Computed values

Within r²SCAN, Sr on Al's site in CuAu-ordered GaAlAs2 (space group P-4m2) (an ordered alloy) is found to have a shortest Sr–As bond length, q = 0 of 2.84 Å, a displacement of Sr from the lattice site in charge state 0 of 0.53 Å, a shortest Sr–As bond length, q = -1 of 2.87 Å and a displacement of Sr from the lattice site in charge state -1 of 0.61 Å.